DFT results

crystal; space group; method; enthalpy of formation [eV per atom]; lab value
CaMgCd4; P6/mmm; r²SCAN; -0.23; -
LiCa2RhH6; Fm-3m; r²SCAN; -0.57; -
Hf3Zr3N; R3; r²SCAN; -0.60; -
CaYS2; R-3m; r²SCAN; -2.35; -
Ba2Pd2Hg; Immm; r²SCAN+rVV10; -0.59; -
Li3B2C4; P-6m2; r²SCAN; -0.23; -
NaLuHg2O4; C2/m; r²SCAN; -1.75; -
NaLiW2N2F8; P-4m2; PBE; -2.24; -
Na2CuSb; Cmcm; r²SCAN+rVV10; -0.35; -
GaAl2AsSe3; Pmm2; r²SCAN+rVV10; -0.80; -
Zr6RePb2; P-62m; r²SCAN; -0.28; -
NaPb2SbTe4; C2/m; r²SCAN; -0.52; -
NaPd2In; I4/mmm; r²SCAN; -0.41; -
Na2MgCdF6; R3; r²SCAN; -3.07; -
Rb2ZrOS2; Cmcm; r²SCAN+rVV10; -2.04; -
SnWO4; Pmmn; r²SCAN; -1.98; SnWO4 (phase not stated): formation enthalpy = -1163 kJ/mol, or -2.009 eV/atom (298 K)
ZrPd3Zn2H; P4/mmm; r²SCAN; -0.56; -
Sm2ThAlC; P42/mmc; r²SCAN; -0.36; -
NH4(Cl2)2Cl; I-42m; optB86b-vdW; -0.43; -
ZnBe4SeS4; Imm2; HSE06; -1.07; -
cubic PbTiO3; Pm-3m; HSE06; -2.33; PbTiO3 (macedonite, P4mm): formation enthalpy = -1198.7 kJ/mol, or -2.4847 eV/atom (298.15 K)
Cs2GeOSe2; C2/m; r²SCAN+rVV10; -1.38; -
LaAlGe; I41md; PBE; -0.71; -
GeSi4Te2; R-3m; r²SCAN; 0.10; -
Ba2GeP2; P21/c; r²SCAN+rVV10; -1.07; -
KYCu2O4; P4/mmm; r²SCAN; -1.89; -
LaZnPb; P63/mmc; r²SCAN; -0.66; -
Tl2MoO4; P-1; r²SCAN+rVV10; -1.67; -
CuTlSi2As4; I-4; HSE06; -0.08; -
Na2Ga2S3; C2/m; r²SCAN; -1.10; -
Ta3W5ReRu; P4mm; r²SCAN; -0.19; -
Cs2Sr2(CO3)3; I213; r²SCAN; -2.24; -